Computed values

[DFT (r2SCAN)] InF3 in R-3c: static dielectric constant = 6.1